{"compound": "Al2Sr3Li2ON4", "space_group": "P21/c", "system": "site: Sr1", "method": "r2SCAN+U ΔSCF", "Stokes shift energy of trivalent cerium [eV]": 0.30}
{"compound": "ScMg7TlSi7F48", "space_group": "P1", "method": "r2SCAN", "mass per unit volume [g/cm³]": 3.42, "formation energy with respect to competing phases [meV/atom]": 33, "cohesive energy [eV atom⁻¹]": 4.95}
{"compound": "IrFeTa6", "space_group": "Pm-3", "system": "(111) surface", "method": "r2SCAN", "work function [eV]": 3.92}
{"compound": "Ni2BaP4", "space_group": "Fddd", "method": "r2SCAN", "net magnetic moment μ [μ_B/atom]": 0.00}
{"compound": "Cu2(HCO3)(NO3)3", "space_group": "P21", "method": "r2SCAN+U+rVV10", "rigidity modulus [GPa]": 13, "tensile modulus [GPa]": 34}
{"compound": "Ta2ZrN4", "space_group": "Cmcm", "system": "(001) surface", "method": "r2SCAN", "surface energy γ [J/m²]": 1.56}
{"compound": "GaCsTe2", "space_group": "I4/mcm", "method": "an optimally tuned hybrid with spin-orbit coupling", "theoretical VBM–CBM gap [eV]": 1.99}
{"compound": "W2NdLiO8", "space_group": "I-4", "method": "r2SCAN", "ΔEf [eV atom⁻¹]": -2.71}